PBEsol on r2SCAN geometries run on tungsten (Im-3m), copper diffusing by the vacancy mechanism, on W's site, paired with a vacancy of W (remark: not checked against measurements) finished: migration barrier (in all three dimensions) = 1.79 eV, top of the highest hop in which the guest moves (above the lowest guest-vacancy pair) = 0.46 eV, solute-vacancy binding energy (positive if they attract) = 0.22 eV
RPBE on r2SCAN geometries run on ruthenium aluminide (Pm-3m), tin diffusing by the vacancy mechanism, on Ru's site, paired with a vacancy of Ru (remark: not checked against measurements; an upper bound; activation energies built on it missed their lab check) finished: migration barrier (in all three dimensions) = 2.27 eV, top of the highest hop in which the guest moves (above the lowest guest-vacancy pair) = 2.07 eV